formula  system  theory  remark  result
SiO2(101) (α-cristobalite, single SiOH: 4.9 nm⁻²)  C atom (in C13H17Hf; bonded to 3 C and Hf; one of 2 alike) of the adsorbed product of the step O-H* + Hf(MeCp)2Me(OMe) → O-Hf(MeCp)2Me* + MeOH, coverage 0.61 per nm²  HSE06 ΔSCF on r2SCAN+rVV10 geometries  its lab check passed, but had no case like this; the product may have lower forms  core-level C 1s binding energy (from the vacuum level of the adsorbate-free surface, calibrated to one measured line) 290.33 eV
Ru(0001), with a quarter layer of O in hcp hollows (2×2)  C atom (bonded to O and Ru, and to 3 Ru of the surface; one of 3 alike) of intact adsorbed tricarbonyl(2,3-dimethylbutadiene)ruthenium, coverage 0.99 per nm²  r2SCAN ΔSCF on r2SCAN+rVV10 geometries  its lab check passed, but had no case like this; at best metastable, as a reacted form is lower  core-level C 1s binding energy (from the Fermi level, calibrated to one measured line) 285.45 eV